crystal, system, functional, Al-Cl distance (bond that the reaction forms) [Å], Al-Cl Mayer bond order (bond that the reaction forms)
an intermediate of the gas-phase ligand exchange Hf(CH3)2Cl2 + Al(CH3)3 → Hf(CH3)3Cl + Al(CH3)2Cl, "singlet, with both the old and the new bonds, off the path", ωB97X-D3(BJ), 2.28, 0.65